{"compound": "cubic PtBiS", "space_group": "P2₁3", "method": "r2SCAN", "net magnetization [μB/atom]": 0.0}
{"compound": "orthorhombic WGe₂(113) surface", "space_group": "Pnma", "method": "r2SCAN", "surface energy γ [J m-2]": 1.9}
{"compound": "orthorhombic VTi₃C₄", "space_group": "Cmmm", "method": "r2SCAN", "cell volume per atom [Å³ per atom]": 10}
{"compound": "rhombohedral TbPr₃O₆", "space_group": "R3̄", "method": "r2SCAN", "cell volume per atom [Å³ per atom]": 17}
{"compound": "triclinic Ga₅GeAs₃Te", "space_group": "P1", "method": "Boltzmann equation in r2SCAN+rVV10", "off-diagonal share of the phonon thermal conductivity at 300 K (r2SCAN including dispersion interactions) [%]": 0.69, "lattice thermal conductivity anisotropy ratio κ_max/κ_min at 300 K (BTE, r2SCAN)": 1.05, "lowest directional κL at 300 K (r2SCAN, phonon BTE) [W m⁻¹ K⁻¹]": 15.70, "r2SCAN+vdW average phonon linewidth-to-frequency ratio at 300 K [%]": 0.7, "BTE-calculated mean phonon thermal conductivity κph at 300 K using the r²SCAN functional [W m⁻¹ K⁻¹]": 16.14}
{"compound": "hexagonal Ti₂Ge", "space_group": "P6̄2m", "method": "r2SCAN", "ratio of the second-largest to the largest principal plasma energy": 0.41, "flat-surface absorptance averaged over the solar spectrum [%]": 45, "plasmonic FOM (−Re ε/Im ε) at 1550 nm": 0.00, "reflectance at 1550 nm [%]": 56, "ΔR between polarizations at 1550 nm [points]": 0}
{"compound": "orthorhombic TaTl₃O₄", "space_group": "Imm2", "method": "r2SCAN", "static k value": 15}
{"compound": "LiLaF4", "space_group": "I41/a", "method": "HSE06", "lattice thermal conductivity along the most conductive direction at 300 K from the Boltzmann transport equation with HSE06 [W m⁻¹ K⁻¹]": 3.89}